DFT results

formula  symmetry  case  method  remark  result
normal As–As bond in the vicinity of the GaAs(001)/Al2O3 interface (GaAs with As termination)  -  1.0 Å into the GaAs from interface 1, the upper As-terminated (001) face of GaAs against Al2O3  HISS  one site in one model; shallow levels aren't counted  charge state stable throughout the band gap of GaAs 0.00 e
Ar solute atom at the [0001]-tilt Σ7 (21-30) symmetric GB in hexagonal close-packed Ru  -  one solute atom per 0.61 nm²  r2SCAN meta-GGA  only its sign was checked against measurements; the host has moments that may be an artifact  ΔW_sep per solute atom (Rice-Wang), as-cleaved solute site, negative for embrittlement -4.81 eV; change in work of separation per area, solute retained at the site exposed by cleavage -1.26 J/m²
amorphous InGaO_x (In/Ga = 1/5)  -  O atom (bonded to 1 In and 2 Ga; 3.97 Å from the defect) at an O vacancy (charge +2; the missing O was bonded to 3 Ga; nearest metals Ga at 2.2 Å, Ga at 2.3 Å, Ga at 2.3 Å, Ga at 3.4 Å and In at 3.4 Å)  r2SCAN meta-GGA  not checked against measurements; a learned potential made the glass; without the cell's charged background, about 0.2 eV higher per unit of positive charge; with the core hole its sign may differ  initial-state contribution to the O 1s binding energy shift from the average over O atoms in the defect-free film 0.24 eV; change in the atom's initial-state O 1s binding energy on introducing the defect -0.07 eV
Be-doped BAs (F-43m, 6.25% of B sites substituted, 2.3×10²¹ cm⁻³)  -  periodic array of neutral dopants, at the undoped r2SCAN lattice, no spin-orbit coupling  TASK on r²SCAN geometries  not checked against measurements  VBM position above EF in the charged, jellium-compensated undoped cell with the same hole count 0.667 eV
C–SiCl bond scission in cyclo[C(CH3)(SiCl)CHCHCHCH]* giving (MeCp)* + SiCl* on Si-terminated HfSi(210) (lattice axes b < c < a)  -  -  rev-vdW-DF2  not checked against measurements  reaction energy for separately adsorbed reactants and products -0.42 eV
NH2NH(ads) → NHNH(ads) + H(ads) on the Ir(100) surface  -  -  rev-vdW-DF2  -  nitrogen-hydrogen distance in the activated complex (bond being broken) 1.39 angstrom; transition-state imaginary-mode wavenumber with immobile slab atoms, sign dropped 1154 cm⁻¹; Q_ads^TS (Bader, net) -0.30 e; ZPE(TS) − ZPE(reactant state) -0.19 eV
beta-Ga2O3  No. 12  Li_i-N_O, charge +1, spin 1/2, on the O site with 3 Ga at a mean 1.87 Å, about C1 symmetry, nucleus: N with 3 Ga at 1.89 to 1.95 Å, part of the defect and with the most spin  HSE06 hybrid DFT  -  ¹⁴N isotropic hyperfine coupling constant 34.6 MHz; dipolar hyperfine coupling T of ¹⁴N (A∥ = A_iso + 2T) 41.5 MHz; ¹⁴N nuclear quadrupole coupling constant 4.22 MHz; nuclear quadrupole coupling asymmetry η 0.12; spin density integrated over the atom's Voronoi cell 0.889 electrons; local s-channel spin population (PAW-sphere projection) 0.024 electrons
cleavage by F⁻ with NH4⁺ of the Si–O bond of Si(NH2)3–OSiH3, a silicon oxynitride cluster, in aqueous medium  -  3 further explicit waters, etchant at 1 mol/L, its parts already together, associative path  ωB97M-V/SMD//B3LYP-D4  this method missed its lab check; the change with temperature is unreliable; probably overstates the barrier, as another protonated group would leave first  Gibbs free energy barrier at 80 °C (largest rise from the reactants or any preceding minimum, including off-path minima) 69.7 kJ/mol; log10 of the reaction rate per bond in 1/s from the Eyring equation at 80 °C with the preassociated etchant complex at 1 M 2.6
BAs (F-43m) with S on 3.12% of the As sites (1.1×10²¹ cm⁻³)  -  periodic array of neutral dopants, at the undoped r2SCAN lattice, no spin-orbit coupling  TASK on r²SCAN geometries  the same calculation in HSE06 missed its lab check  Drude effective mass of the dopant-free host with as many conduction electrons, modelled with rigid bands 0.347 m_e; unscreened plasma energy of the undoped host in the rigid-band approximation at the same electron concentration 2.13 eV
rutile TiO2  -  Tc_Ti, net spin 3 μB at charge 0 and 2 μB at charge -1  r2SCAN meta-GGA  one charge would lose its carrier to a band; depends on the cell's size; the host also self-traps holes; such values missed their lab check  photoluminescence linewidth at 0 K for recombination of a valence-band hole with the defect in charge state -1 0.48 eV
reactant complex of the gas-phase reaction Hf(MeCp)2(CH3)2 + Si(OH)(CH3)(OSiH3)2 → Hf(OSi(CH3)(OSiH3)2)(MeCp)2(CH3) + CH4  -  singlet; second reactant: a molecular model of a silanol beside a methyl; surface modeled: a low-k organosilicate  PW6B95-D3(BJ)//ωB97X-D3(BJ)  not checked against measurements  enthalpy relative to the separated reactants at 298 K -32.7 kJ/mol
AlCl3 on Al-terminated Ni2Al3(10-11)  -  -  RPBE//rev-vdW-DF2  the same calculation in rev-vdW-DF2 missed its lab check  energy of adsorption (negative = exothermic) -1.81 eV; E_f [reference phases: Al(s), HCl(g), H2(g)] -4.70 eV
aqueous conversion of [Co(H3SiO4)(OH)(H2O)4]⁺ (octahedral, singlet, ligand bound by 1 O, protonated at O ×3) to [Co(H3SiO4)(OH)(H2O)3]⁺ (trigonal bipyramidal, quintet, ligand bound by 1 O, protonated at O ×3)  -  balanced by liquid water; ligand, in any protonation state: silicate  ωB97M-V/SMD//B3LYP-D4 with no outer waters  not checked against measurements  ΔG° at 25 °C 12.1 kJ/mol
Si3N4 on the polar faces of Al0.25Ga0.75N  -  N atom (bonded to 3 Si at 1.66 to 1.76 Å; 5.3 Å from the defect's centre; 5.4 Å into the amorphous Si3N4 from the interface at the metal face (0001) of Al0.25Ga0.75N) at an N vacancy (charge -1; 3.7 Å into the amorphous Si3N4 from the interface at the N face (000-1) of Al0.25Ga0.75N) in a stack  HSE06 ΔSCF  atoms' shifts narrowly missed their lab check; one small model of the interface; includes this model's interface dipole  N 1s core-level shift relative to the mean binding energy inside defect-free Al0.25Ga0.75N 0.30 eV
oxidation of the Si–Ge bond in SiGe (modeled as a SiH2(OH)-GeH3 cluster) by H2O2 together with F⁻ in aqueous solution  -  3 further explicit waters, etchant at 1 mol/L, its parts already together, multistep oxidation  r²SCAN-D4/SMD//B3LYP-D4  this method missed its lab check  reactant-complex free energy at 25 °C, referenced to the free reactants 5.1 kJ/mol; Gibbs free energy difference ΔG at 25 °C of transition state 1 (Si-O formation accompanied by H transfer) with respect to the sum of the isolated reactants 42.5 kJ/mol; Gibbs free energy at 25 °C of adduct intermediate Int1 referenced to the infinitely separated reactants 37.6 kJ/mol; free energy of the second transition state (2 hydrogen transfers) with respect to the isolated reactants at 25 °C 40.6 kJ/mol; second-intermediate free energy referenced to the free reactants (adduct, 25 °C) 39.8 kJ/mol; Gibbs energy of the third transition state relative to the separated reactants (Ge-O forming, Si-Ge breaking, O-O breaking and H transfer, 25 °C) 21.0 kJ/mol
gaseous NiH(Me-amd)  -  Me-amd: N,N'-dimethylacetamidinate  ωB97M-V//ωB97X-D3(BJ)  -  ground-state spin multiplicity 3